Simulation summary

We ran r2SCAN+rVV10 on Sr$_{2}$NiCu in R3m and found that its density of states within about 0.2 eV of the Fermi level is 0.738 states/eV per atom and its mean Fermi velocity is 4.032 10⁵ m/s.
When PtPdZn$_{4}$(100) surface in C2/m (12.2 Å thick film) is calculated with r²SCAN, the density of states within about 0.2 eV of the Fermi level is 0.253 states/eV per atom.
We ran r²SCAN on a boron atom occupying a zinc lattice site in tetragonal Ba$_2$CuZnO$_4$ in #123 (1 in 4) (remark: doubtful: it includes the strain energy of another functional's geometry) and found that its substitution energy is -2.3 eV.
We ran r²SCAN on a (100) film of ScAgGa (about 9 Å thick ({11-20} on the underlying hexagonal axes), with Pd for the outermost Ag) and found that its work function is 4.3 eV.
When β-tungsten diphosphide(100) surface (9.5 Å thick film) is calculated with HISS (remark: doubtful: it includes the strain energy of another functional's geometry), the surface energy is 2.9 J/m2.
When a Lu$_{Sc}$ center (site 1 of 3) in Sc$_{3}$Zr in C2/m (1 of 24 replaced) is calculated with r²SCAN, the lattice constant a is 6.539 Å, the lattice constant b is 6.538 Å, the lattice constant c is 9.655 Å, the mean distance from the doped site to its 12 nearest neighbours is 3.271 Å and the change in volume per atom is 0.496 %.
When Pt substituting for Cu in Ag5Cu in P-3m1 (1 in 4) is calculated with r²SCAN, the substitution energy is -0.6 eV.
We ran GAM on a C$_{N}$ center (site 1 of 4) in GaAl$_{4}$BN$_{6}$ in P3 (1 of 18 replaced) and found that its calculated widest gap near the Fermi level is 3.140 eV and its calculated gap between filled and empty levels is 0.000 eV.
We ran GGA-PBEsol on a Ni$_{Pt}$ center in PtAuAgZn in P4mm (1 of 8 replaced) and found that its substitution energy is 0.6 eV.
We ran r²SCAN on CoNiCu$_{3}$ in Imm2 and found that its density of states within about 0.4 eV of the Fermi level is 0.565 states/eV per atom, its spin polarisation near the Fermi level is -46.68 %, its largest spin moment on one atom is 1.994 μB and its energy of mixing from Co2Cu3 and Ni2Cu3 in the Immm structure is -12.46 meV/atom.
We ran rVV10 on an As$_{Se}$ center (site 2 of 3) in In$_{4}$Se$_{3}$S in P$\bar{6}$m2 (1 of 18 replaced) and found that its calculated gap between filled and empty levels is 0.000 eV.
We ran r2SCAN+SOC on Y$_{2}$PdAu$_{3}$Ga$_{4}$ in P$\bar{4}$m2 and found that its density of states within about 0.4 eV of the Fermi level is 0.432 states/eV per atom.